[r²SCAN+rVV10] single Zn adatom on a monolayer of Zn adopting the in-plane lattice of Cu(100) (remark: this method missed its lab check on metal adatoms; the added element's arrangement is assumed): adsorption energy relative to the free atom (negative = bound) = -1.045 eV